Calculated properties

Sn at the Ru(0001)/N-terminated WC-type TaN(0001) coincidence interface (A = 1.01 nm² per solute, coincidence lattice of 16:13 surface meshes, azimuthal rotation 13.9°, TaN strained by 2.2% and 2.2%) was studied in DFT-PBEsol (remark: the same calculation in r2SCAN missed its lab check; an idealized interface, with no sites tried inside the TaN; the fracture surfaces are metastable), where its ΔW_sep per solute atom (Rice-Wang), solute on the TaN fracture surface, negative for embrittlement equals -1.63 eV.
H segregant at the coincidence interface between Cu(111) and β-Si3N4(0001) (A = 0.50 nm² per solute, coincidence lattice of 9:1 surface meshes, azimuthal rotation 0°, Si3N4 strained by -0.3% and -0.3%) was studied in DFT-r2SCAN (remark: this method missed its lab check; an idealized interface, with no sites tried inside the Si3N4; may not be fully relaxed; the conductor would break within itself first; the fracture surfaces are metastable; holds only for this coverage, as the guest rebuilds the face; includes a transfer of charge that parted faces wouldn't have), where its ΔW_sep per solute atom (Rice-Wang), solute on the Si3N4 fracture surface, negative for embrittlement equals -1.20 eV and its change in ideal work of separation per unit area on solute segregation, solute remaining on the Si3N4 surface equals -0.39 J m-2.